Compound	Space group	Theory	Total magnetic moment per atom [Bohr magnetons per atom]
trigonal ZnAlGe₂Te₅	P3m1	r²SCAN+rVV10	0.0